Computed values

Calculations on a substitutional Ni impurity in Ti (P63/mmc, no. 194) with PBEsol on r2SCAN geometries (remark: not checked against measurements) yield a dissolution energy of Ni, referenced to bulk Ni of -0.11 eV.
Calculations on a substitutional vanadium impurity at the Ta site in TaB2 (P6/mmm, no. 191) with optB86b-vdW on r2SCAN geometries (remark: not checked against measurements) yield a V impurity formation energy, referenced to bulk V and bulk Ta of -0.21 eV.
Calculations on interstitial F in HfC (Fm-3m) (most stable site, F takes a site of C and pushes that atom out, F next to 6 Hf and 1 C, host C displaced off the lattice sites, F taken from HF with release of H2) with PBEsol on rescaled r2SCAN geometries (remark: not checked against measurements) yield a solution energy without ZPE correction of 3.11 eV and a solution energy E_sol with r²SCAN ZPE of 3.05 eV.
Calculations on a substitutional Be impurity at the Ti site in RuTi (Pm-3m, no. 221) (chemical potentials bounded by the elemental phases or spontaneous vacancy formation, competing compounds not considered) with PBEsol on r2SCAN geometries (remark: not checked against measurements; may not be converged with the cell's size) yield a heat of solution of bulk beryllium at the Ru-rich limit of -0.62 eV and a heat of solution of bulk beryllium at the Ti-rich limit of 0.89 eV.
Calculations on a substitutional Zn impurity at the Zr site in ZrSi2 (Cmcm, no. 63) with RPBE on r2SCAN geometries (remark: not checked against measurements) yield a Zn impurity formation energy, referenced to bulk Zn and bulk Zr of 3.94 eV.
Calculations on a substitutional Ni impurity at the N site in Ta4N5 (I4/m, no. 87) (energetically preferred site among the inequivalent ones) with optB86b-vdW on r2SCAN geometries (remark: not checked against measurements) yield a solution energy of Ni relative to bulk Ni and N2 of 3.12 eV.
With HSE06 on r2SCAN geometries, we obtain for an Ir atom inserted into amorphous WO3 (total charge +1, EF halfway between the band edges, sample mean over cells with the metal at each cell's lowest-energy site) (remark: not checked against measurements; a learned potential made the glass; charge or spin leaves the guest in some cells; an electronic state is unsure) a solution energy relative to a free Ir atom of -6.09 eV.
With PBEsol on r2SCAN geometries, we obtain for a substitutional Zn impurity in Ta (Im-3m, no. 229) (remark: not checked against measurements) a dissolution energy of Zn, referenced to bulk Zn of 0.49 eV.
Calculations on a substitutional Hf impurity at the Nb site in NbSi2 (P6222, no. 180) with optB86b-vdW on r2SCAN geometries (remark: not checked against measurements) yield a Hf impurity formation energy, referenced to bulk Hf and bulk Nb of 0.12 eV.
Calculations on an Rh atom inserted into amorphous Ta3N5 (total charge +1, EF halfway between the band edges, sample mean over cells with the metal at each cell's lowest-energy site) with r2SCAN+rVV10 on r2SCAN geometries (remark: not checked against measurements; a learned potential made the glass) yield a dissolution energy relative to bulk Rh of -0.37 eV and a solution energy relative to a free Rh atom of -6.15 eV.
With DD-PBE0 on r2SCAN geometries, we obtain for an Mo atom inserted into amorphous GeS2 (charge state 0, averaged over the lowest-energy site in each cell) (remark: not checked against measurements; a learned potential made the glass; the guest binds to a flaw of the glass in some cells) a solution energy relative to a free Mo atom of -5.64 eV.
With PBEsol on r2SCAN geometries, we obtain for a substitutional Mn impurity at the W site in W2N (I41/amd, no. 141) (remark: not checked against measurements; the host's order may not be its lowest) a Mn impurity formation energy, referenced to bulk Mn and bulk W of -0.18 eV.
Calculations on an Hf atom inserted into amorphous Ta75Si25 (geometry-optimized from the largest cavities, site average) with PBEsol on r2SCAN geometries (remark: not checked against measurements; a learned potential made the glass) yield a dissolution energy relative to bulk Hf of 1.62 eV.
With r2SCAN, we obtain for the bound C–vacancy pair, with the vacancy on the W site, in WN (Pm-3m, no. 221) (C coordinated by 5 W, vacancy formation energy included, C from CH4 releasing H2, removed W referenced to elemental W) (remark: not checked against measurements) a solution energy without ZPE correction of 4.53 eV and a heat of solution with zero-point correction of 3.99 eV.
With PBEsol on rescaled r2SCAN geometries, we obtain for interstitial P in CoAl (Pm-3m, no. 221) (lowest-energy site, P referenced to gas-phase P2) (remark: not checked against measurements; run without spin, though r2SCAN would give the crystal moments; the small cell strains the interstitial, raising its energy) a solution energy without ZPE correction of 4.32 eV and a solution energy E_sol with r²SCAN ZPE of 4.38 eV.
With RPBE on r2SCAN geometries, we obtain for a substitutional Ir impurity at the Si site in Mo3Si (Pm-3n, no. 223) (chemical potentials bounded by the elemental phases or spontaneous vacancy formation, competing compounds not considered) (remark: not checked against measurements) a heat of solution of bulk iridium at the Mo-rich limit of -0.24 eV and a heat of solution of bulk iridium at the Si-rich limit of 0.99 eV.